formula, symmetry, theory, remark, enthalpy of mixing ΔH_mix from the Cm end members Ta2Nb4AsP5 and Ta2V4AsP5 [meV per atom]
Ta2Nb3VAsP5, Cm, vdW-DF3-opt2, doubtful: it includes the strain energy of another functional's geometry, 14.97